Formula  Space group  System  Theory  Remark  Result
MnP-type ZrTe  Pnma  (101) surface  DFT (r2SCAN)  -  H adsorption energy (r2SCAN) -1.16 eV
TiAuAl  P63/mmc, hexagonal  (0001)-oriented surface  DFT (r2SCAN)  -  H adsorption energy (r2SCAN) -0.449 eV
Mg2RhIn5  Cmcm, orthorhombic  (021)-oriented surface  DFT (r2SCAN)  -  H adsorption energy (r2SCAN) -0.52 eV
BaMg2Pt  Cmcm, orthorhombic  (010)-oriented surface  DFT (r2SCAN)  -  H adsorption energy (r2SCAN) -0.54 eV; r2SCAN E_ad(CO) -1.313 eV; r2SCAN adsorption energy of H relative to that of CO 0.77 eV
HfFeAl  Amm2, orthorhombic  (100)-oriented surface  DFT (r2SCAN)  -  H adsorption energy (r2SCAN) -0.52 eV; N adsorption energy (r2SCAN) -1.92 eV; r²SCAN adsorption energy difference ΔE_H* − ΔE_N* 1.402 eV
Ta3GeN  Cmcm  (130) surface  DFT (r2SCAN)  -  H adsorption energy (r2SCAN) -0.65 eV; N adsorption energy (r2SCAN) -1.71 eV; r²SCAN adsorption energy difference ΔE_H* − ΔE_N* 1.06 eV
Pd3Au13  Amm2, orthorhombic  (111)-oriented surface  DFT (r2SCAN)  -  H adsorption energy (r2SCAN) -0.40 eV; r2SCAN E_ad(OOH) 4.06 eV; r2SCAN adsorption energy of H relative to that of OOH -4.46 eV
Hf5O2  C2/c  -  DFT (r2SCAN)  -  H adsorption energy (r2SCAN) -1.18 eV
Pd8Si  I4/mmm, tetragonal  (301)-oriented surface  DFT (r2SCAN)  -  H adsorption energy (r2SCAN) -0.60 eV; O adsorption energy (r2SCAN) 0.27 eV; r²SCAN adsorption energy difference ΔE_H* − ΔE_O* -0.87 eV
L12 Fe3Ga  Pm-3m, cubic  (111)-oriented surface  DFT (r2SCAN)  -  H adsorption energy (r2SCAN) -1.00 eV; S adsorption energy (r2SCAN) -2.09 eV; r²SCAN adsorption energy difference ΔE_H* − ΔE_S* 1.10 eV
Co4Ir3  Immm  (015) surface  DFT (r2SCAN)  -  H adsorption energy (r2SCAN) -0.624 eV
Zr6C3O2  C2/m, monoclinic  (10-1)-oriented surface, slab: large  DFT (r2SCAN)  -  H adsorption energy (r2SCAN) -0.71 eV
Th3Pd12Hg  P4/mmm, tetragonal  (001)-oriented surface  DFT (r2SCAN)  -  H adsorption energy (r2SCAN) -0.369 eV; r2SCAN E_ad(CO) -1.24 eV; r2SCAN adsorption energy of H relative to that of CO 0.87 eV
Pr2MoC2  P42/mnm, tetragonal  (001)-oriented surface  DFT (r2SCAN)  -  H adsorption energy (r2SCAN) -0.92 eV; r2SCAN E_ad(OH) -2.428 eV; r2SCAN adsorption energy of H relative to that of OH 1.51 eV
La2IrGe2  C2/m, monoclinic  (20-1)-oriented surface  DFT (r2SCAN)  -  H adsorption energy (r2SCAN) -0.487 eV; r2SCAN E_ad(CO) -1.75 eV; r2SCAN adsorption energy of H relative to that of CO 1.26 eV
Rh2Ir3  I4/mmm, tetragonal  (105)-oriented surface  DFT (r2SCAN)  -  H adsorption energy (r2SCAN) -0.57 eV; S adsorption energy (r2SCAN) -2.483 eV; r²SCAN adsorption energy difference ΔE_H* − ΔE_S* 1.92 eV
MnPd2  Pnma, orthorhombic  (013)-oriented surface  DFT (r2SCAN)  -  H adsorption energy (r2SCAN) -0.57 eV; S adsorption energy (r2SCAN) -1.568 eV; r²SCAN adsorption energy difference ΔE_H* − ΔE_S* 0.99 eV
Sr4Bi3  I-43d, cubic  (100)-oriented surface  DFT (r2SCAN)  -  H adsorption energy (r2SCAN) 0.204 eV; r2SCAN E_ad(CO) -0.66 eV; r2SCAN adsorption energy of H relative to that of CO 0.86 eV
ilmenite nickel titanium oxide  -  (10-14)-oriented surface  DFT (r2SCAN)  -  H adsorption energy (r2SCAN) -0.076 eV
Pt5In  Cmmm, orthorhombic  (131)-oriented surface  DFT (r2SCAN)  -  H adsorption energy (r2SCAN) -0.59 eV; r2SCAN E_ad(CO) -1.923 eV; r2SCAN adsorption energy of H relative to that of CO 1.34 eV
Zr2Fe3Ge  P63/mmc, hexagonal  (0001)-oriented surface  DFT (r2SCAN)  -  H adsorption energy (r2SCAN) -0.87 eV; O adsorption energy (r2SCAN) -2.27 eV; r²SCAN adsorption energy difference ΔE_H* − ΔE_O* 1.41 eV
Er2Ir2Al  Immm, orthorhombic  (001)-oriented surface  DFT (r2SCAN)  -  H adsorption energy (r2SCAN) -0.48 eV; r2SCAN E_ad(CH3) 0.03 eV; r2SCAN adsorption energy of H relative to that of CH3 -0.51 eV
NiAs-type RhBi  P63/mmc  (10-10) surface, slab: large  DFT (r2SCAN)  -  H adsorption energy (r2SCAN) -0.53 eV; S adsorption energy (r2SCAN) -0.78 eV; r²SCAN adsorption energy difference ΔE_H* − ΔE_S* 0.25 eV
kappa-phase Hf9W4Co  -  (10-10)-oriented surface  DFT (r2SCAN)  -  H adsorption energy (r2SCAN) -1.34 eV
half-Heusler TiCoSb  F-43m  slab: large  DFT (r2SCAN)  −0.90 eV on another face  H adsorption energy (r2SCAN) -1.14 eV
Zr2Ni3  Fdd2, orthorhombic  (111)-oriented surface  DFT (r2SCAN)  -  H adsorption energy (r2SCAN) -1.06 eV
Ti5TaC5  C2/m  (010) surface  DFT (r2SCAN)  -  H adsorption energy (r2SCAN) -1.07 eV; Cl adsorption energy (r2SCAN) -2.31 eV; r²SCAN adsorption energy difference ΔE_H* − ΔE_Cl* 1.24 eV
Au8Sn3  P-1, triclinic  (-111)-oriented surface  DFT (r2SCAN)  -  H adsorption energy (r2SCAN) 0.23 eV; r2SCAN E_ad(OOH) 3.504 eV; r2SCAN adsorption energy of H relative to that of OOH -3.27 eV
CuNi2O4  I41/amd  (001) surface, slab: large  DFT (r2SCAN)  -  H adsorption energy (r2SCAN) -1.45 eV; r2SCAN E_ad(CH3) 0.00 eV; r2SCAN adsorption energy of H relative to that of CH3 -1.44 eV
ZrPtAl  P-62m, hexagonal  (11-21)-oriented surface  DFT (r2SCAN)  -  H adsorption energy (r2SCAN) -0.905 eV; r2SCAN E_ad(CO) -1.92 eV; r2SCAN adsorption energy of H relative to that of CO 1.02 eV
Pt2Ge3  Pnma, orthorhombic  (410)-oriented surface  DFT (r2SCAN)  -  H adsorption energy (r2SCAN) -0.31 eV; O adsorption energy (r2SCAN) 0.17 eV; r²SCAN adsorption energy difference ΔE_H* − ΔE_O* -0.48 eV
Y3Rh2Au3  P-62m  (11-21) surface  DFT (r2SCAN)  -  H adsorption energy (r2SCAN) -0.63 eV; r2SCAN E_ad(CO) -1.855 eV; r2SCAN adsorption energy of H relative to that of CO 1.22 eV